According to B3LYP-D4/C-PCM, the fourth transition state in the aqueous cleavage of the Si-N bond of Si(OSiH3)(NH2)2-NHSiH3 (a cluster model of silicon oxynitride) by HF with H3PO4 (3 further explicit waters, etchant at 1 mol/L, its parts already together, associative path; at this point: 2 H transfers) has a Si–N distance to the leaving group of 1.848 Å and an absolute value of the imaginary frequency of 636 cm⁻¹.